Simulation summary

- B3 aluminium antimonide, (110)-oriented surface, 11.0 Å slab: DFT-r2SCAN (remark: doubtful: it includes the strain energy of another functional's geometry) surface energy 0.65 J/m²
- AuCuSn2 (P3m1, No. 156): PET-OMat-S (machine-learned potential) bulk modulus 72 GPa